Simulation summary

crystal	space group	method	result	measured
YGaI	R-3m	r2SCAN with spin-orbit coupling	E_inv (r2SCAN, negative for inverted bands) 0.92 eV	-
cubic Laves phase MgZn2	-	DFT-PBEsol	crystal density 5.38 g/cc; N(EF) 0.20 per eV per atom	MgZn2 (η', distorted Ni2In (B8_2) type, P21/m): density 4.34 g/cm³ (density from lattice constants, precipitate in Al-Zn-Mg alloy, electron diffraction)
Ti(CN2)2	Pbcn	r2SCAN+D4	atomic volume 13.6 Å3/atom	-
NaZrReH6	P63mc	DFT-r2SCAN	calculated Eg 1.75 eV	-
Rb2MgGeCl6	R-3	r2SCAN+rVV10	ΔHf -1.90 eV/atom	-
CaMg2GaN3	Cm	DFT-r2SCAN	magnetization M 0.00 μ_B/atom	-
Rb3Cd2Cl7	I4/mmm	DFT-HSE06	calculated Eg 3.92 eV	-
Ni2PtIn3	Cmmm	DFT-r2SCAN	magnetization M 0.00 μ_B/atom	-
SrGeF	R-3m	DFT-r2SCAN	clamped-ion permittivity ε∞ computed with the r2SCAN functional 8.43	-
MgMoO4·H2O	P-1	DFT-r2SCAN	highest zone-centre vibrational wavenumber excluding the longitudinal-optical (LO) shift 3652 cm^-1; dominant Raman peak position (700–1400 cm⁻¹ window) 973 cm^-1; Raman scattering efficiency of the strongest peak in the 700–1400 cm⁻¹ range 116.8 10⁻⁹ per cm and steradian; total Raman dS/dΩ (non-LO modes, 700–1400 cm⁻¹) 195.4 10⁻⁹ per cm and steradian; integrated intensity of the strongest Raman peak between 700 and 1400 cm⁻¹ relative to the whole spectrum 22 %	-
K2Nb4O11	Cm	DFT-r2SCAN	ΔHf -2.78 eV/atom	-
Cs2LiBiCl6	Fm-3m	r2SCAN+rVV10	crystal density 3.98 g/cc; ΔE vs. competing phases -13 meV/atom; cohesive energy 3.30 eV/atom	-
LiMo3Se3	P63/m	r2SCAN+rVV10	atomic volume 21.6 Å3/atom	-
ScMoB3	Cmcm	DFT-PBEsol	atomic volume 9.8 Å3/atom	-
Li2CuAs	F-43m	DFT-HSE06	calculated Eg 1.43 eV	-
VNiB3	Cmcm	a learned potential, on a structure that the potential relaxed and DFT didn't	mean atomic volume of the structure optimised with a machine-learned potential and not with DFT 7.85 Å3/atom; MLFF formation energy E_form of the MLFF-optimised structure without DFT re-optimisation -0.522 eV/atom; machine-learned force field energy above the hull of competing phases (MLFF-optimised geometry, not optimised by DFT) 6 meV/atom	-
LiPdH	P4/mmm	DFT-r2SCAN	atomic volume 10.0 Å3/atom	-
LiBF4	Pmn21	r2SCAN, of the electrons alone	refractive index n 1.366; birefringence 0.005	-
Zr10ReSb5	I422	DFT-r2SCAN	atomic volume 21.9 Å3/atom	-
ScP3O8F2	P1	DFT-r2SCAN	atomic volume 16.8 Å3/atom	-
KTl(CN)4	I41/a	DFT-HSE06	calculated Eg (direct) 7.28 eV	-
Li3NiNCl	Imm2	DFT-PBEsol	crystal density 2.23 g/cc; N(EF) 0.20 per eV per atom	-
Ti(SCN)2Cl2	P2/c	DFT-r2SCAN	ε∞ 4.27	-
NiAuCrS3	P3m1	DFT-r2SCAN	ΔHf -0.63 eV/atom	-
CaZnAsH	P4/nmm	DFT-r2SCAN	magnetization M 0.00 μ_B/atom	-
BaAl4O7	Pnma	the Bethe-Salpeter equation (on r2SCAN's bands, from G0W0's gap)	calculated excitation energy of the lowest bright exciton (using the G0W0 quasiparticle gap) 7.19 eV	-
Zr8Ti2Sb7	P312	DFT-r2SCAN	ΔHf -0.77 eV/atom	-
Ca4In5N4	I4/mmm	r2SCAN+rVV10	ΔHf -0.65 eV/atom	-
VB2	I41/amd	DFT-r2SCAN	line resistivity at 8 nm linewidth and 300 K (square cross-section, r2SCAN) 20.7 uOhm cm	-
BaAg2SiS4	I222	r2SCAN+rVV10	atomic volume 22.6 Å3/atom	-
InTaOBr4	C2	r2SCAN+rVV10	ΔHf -1.40 eV/atom	-
SrSn2As2	R-3m	rev-vdW-DF2	ΔHf -0.60 eV/atom	-